Task: estimate the r²SCAN result for Tiᵢ diffusion in rutile tin dioxide (space group P4₂/mnm, no. 136) (3+ charge state, unpaired electrons: 1) (remark: At the lowest form or the saddle a carrier is only weakly bound, and spreads over much of the supercell).
Answer: energy barrier for migration along [0 0 1] 0.62 eV and upper-bound estimate of the three-dimensional migration energy barrier 1.33 eV

Q: What does r²SCAN give for Zr migration by the interstitial mechanism in Ga2O3 (β-phase, charge +4) (remark: In r2SCAN a form with the displaced host atom further from the guest, or the host further rearranged, lies up to 0.2 eV below the lowest compact form; this method missed its lab check)?
A: The migration energy barrier in the [0 1 0] direction is 1.42 eV.

Task: estimate the CCSD(T) embedded in RPA+ result for Alᵢ diffusion in wurtzite zinc oxide (3+ charge state) (remark: In r2SCAN a form with the displaced host atom further from the guest, or the host further rearranged, lies up to 0.3 eV below the lowest compact form; this method missed its lab check).
Answer: migration barrier in the (0 0 1) plane 1.68 eV

Task: estimate the HSE result for Clᵢ diffusion in tetragonal strontium titanate (1+ charge state) (remark: In earlier runs, with structures that HSE06 relaxed itself, its barrier was 1.65 eV, so r2SCAN's may not suit this or the later methods; this method missed its lab check).
Answer: Em (3D) 1.47 eV

Q: What does HSE give for Bᵢ diffusion in orthorhombic yttrium fluoride (space group Pnma, no. 62) (3+ charge state)?
A: The energy barrier for migration along [0 1 0] is 1.32 eV.

Q: What does r2SCAN+U on a learned potential's paths give for migration of the O vacancy in Ruddlesden-Popper dicalcium manganate (space group I4₁/acd, no. 142) (ion charge: -2, path: the easiest)?
A: The diffusion barrier is 0.94 eV.

Task: estimate the HSE result for Hf migration by the interstitial mechanism in BN (zinc-blende, charge +4) (remark: r2SCAN's value in the smaller cell, where this and the later corrections are taken, differs from the larger cell's by 0.25 eV; this method missed its lab check).
Answer: Em (3D) 4.29 eV

Q: What does HSE give for As migration by the interstitial mechanism in Y2O3 (space group Ia-3) (bixbyite, charge +3)?
A: The Em (3D) is 2.05 eV.

Task: estimate the HSE result for Sᵢ diffusion in garnet YAG (space group Ia3̄d, no. 230) (2- charge state) (remark: r2SCAN's barrier changed by +0.52 eV from the smaller supercell to the larger, so it may not be converged in the cell's size; In r2SCAN a form with the displaced host atom further from the guest, or the host further rearranged, lies up to 0.4 eV below the lowest compact form).
Answer: energy barrier for migration along [1 1̄ 1̄] 2.15 eV

Q: What does r²SCAN give for diffusion of the Mn_Ta-V_Ta complex in WC-type tantalum nitride (space group P6̄m2, no. 187)?
A: The migration barrier in the (0 0 1) plane is 3.13 eV, the highest TS energy among impurity hops is 1.92 eV and the upper-bound estimate of the three-dimensional migration energy barrier is 4.22 eV.

Q: What does HSE06 on a learned potential's paths give for migration of the Ag vacancy in ordered AgBSe₀.₅S₁.₅ (space group C2, no. 5) (ion charge: 1, path: the easiest)?
A: The diffusion barrier is 0.23 eV.

Q: What does r²SCAN give for Taᵢ diffusion in 3C-silicon carbide (4+ charge state, unpaired electrons: 1) (remark: this method missed its lab check)?
A: The Em (3D) is 2.41 eV.

Q: What does HSE give for Mgᵢ diffusion in zincblende indium phosphide (2+ charge state)?
A: The Em (3D) is 1.02 eV.

Task: estimate the RPA+ on HSE06's orbitals result for Wᵢ diffusion in zincblende aluminum arsenide (neutral charge state) (remark: At the highest saddle the closed shell isn't the lowest electronic state; If the spin changes on the way, to 2 unpaired electrons, the barrier in r2SCAN could be as low as 2.65 eV).
Answer: Em (3D) 2.99 eV

Task: estimate the HSE result for Sn migration by the interstitial mechanism in Al2O3 (space group C2/m) (θ-phase, charge 0).
Answer: energy barrier for migration along [0 1 0] 0.49 eV

Task: estimate the r²SCAN result for diffusion of the In_C-V_C complex in diamond-cubic carbon (space group Fd3̄m, no. 227) (1+ charge state) (remark: At the highest saddle the closed shell isn't the lowest electronic state).
Answer: Em (3D) 11.16 eV

Q: What does RPA+ on r2SCAN's orbitals give for Inᵢ diffusion in polar orthorhombic hafnium oxide (3+ charge state) (remark: r2SCAN's barrier changed by +0.53 eV from the smaller supercell to the larger, so it may not be converged in the cell's size; this method missed its lab check)?
A: The migration energy barrier in the [0 0 1] direction is 2.23 eV.

Q: What does r²SCAN give for Ge migration by the vacancy mechanism in TiO2 (space group I41/amd) (anatase, on Ti's site, paired with a vacancy of Ti, charge -4) (remark: The r2SCAN search in 96 sites also met a path whose top is at only about 2.0 eV)?
A: The migration barrier in the (1 0 1̄) plane is 2.42 eV, the highest TS energy among impurity hops is 2.42 eV and the upper-bound estimate of the three-dimensional migration energy barrier is 2.56 eV.

As measured, Cu (Fm-3m) has an activation energy of diffusion of 44 kcal/mol (for Mn).
Task: estimate the r²SCAN result for diffusion of the Mn_Cu-V_Cu complex in fcc copper (space group Fm3̄m, no. 225).
Answer: Em (3D) 0.75 eV, highest TS energy among impurity hops 0.59 eV, activation energy for diffusion 1.87 eV, single-vacancy formation energy 1.18 eV and dopant–vacancy binding energy (positive for a bound pair) 0.06 eV

Task: estimate the HSE result for migration of the Ga vacancy in wurtzite gallium nitride (3- charge state) (remark: not checked against measurements).
Answer: 2NN hop barrier (d = 3.18 Å) 2.12 eV

Task: estimate the r²SCAN result for Ruᵢ diffusion in zincblende zinc selenide (space group F4̄3m, no. 216) (neutral charge state, unpaired electrons: 2).
Answer: Em (3D) 0.83 eV

Q: What does r²SCAN give for diffusion of the Na_Zn-V_Zn complex in zincblende zinc sulfide (space group F4̄3m, no. 216) (3- charge state) (remark: The guest and the vacancy have formal charges of one sign, so they may repel, and be kept together only by the definition; In r2SCAN a form with the empty site further from the guest, or the host further rearranged, lies up to 0.3 eV below the lowest compact form; The r2SCAN search in 216 sites also met a path whose top is at only about 0.9 eV)?
A: The Em (3D) is 1.32 eV and the highest TS energy among impurity hops is 0.20 eV.

Task: estimate the r²SCAN result for Ni migration by the interstitial mechanism in LiTaO3 (space group R3c) (rhombohedral, charge 0).
Answer: migration barrier in the (0 0 1) plane 0.69 eV and upper-bound estimate of the three-dimensional migration energy barrier 0.99 eV

Q: What does r2SCAN+rVV10 on a learned potential's paths give for Teᵢ diffusion in Nb₂Te₃ (space group C2/m, no. 12) (path: the easiest)?
A: The diffusion barrier is 0.17 eV.

Task: estimate the r²SCAN result for F migration by the vacancy mechanism in ZrO2 (space group P21/c) (monoclinic, on O's site, paired with a vacancy of O, charge +1).
Answer: migration barrier in the (1 0 0) plane 2.48 eV, highest TS energy among impurity hops 1.98 eV and upper-bound estimate of the three-dimensional migration energy barrier 2.90 eV

Q: What does r2SCAN on a learned potential's paths give for Nb migration by the vacancy mechanism in Nb5Ge3 (space group I4/mcm) (path: the easiest)?
A: The diffusion barrier is 1.14 eV.

Q: What does HSE give for Ptᵢ diffusion in ordered zincblende Si₀.₅Ge₀.₅ (space group F4̄3m, no. 216) (neutral charge state)?
A: The Em (3D) is 0.53 eV.

Task: estimate the r²SCAN result for Snᵢ diffusion in α-quartz germanium dioxide (space group P3₁21, no. 152) (4+ charge state) (remark: r2SCAN's barrier changed by -0.35 eV from the smaller supercell to the larger, so it may not be converged in the cell's size).
Answer: energy barrier for migration along [0 0 1] 0.77 eV and upper-bound estimate of the three-dimensional migration energy barrier 1.55 eV

Q: What does r2SCAN on a learned potential's paths give for Cu migration by the interstitial mechanism in ε1-Cu3Ge (space group Pmmn) (path: the easiest)?
A: The diffusion barrier is 0.03 eV.

Task: estimate the HSE result for Cl migration by the vacancy mechanism in ZnTe (space group F-43m) (zinc-blende, on Te's site, paired with a vacancy of Te, charge +1).
Answer: Em (3D) 2.00 eV

Q: What does r²SCAN give for Bᵢ diffusion in zircon-type hafnium silicate (1- charge state) (remark: this method missed its lab check)?
A: The migration energy barrier in the [0 1 0] direction is 1.32 eV.

Q: What does r2SCAN on a learned potential's paths give for Alᵢ diffusion in AlAuCa (space group Pnma, no. 62) (path: the easiest)?
A: The diffusion barrier is 0.77 eV.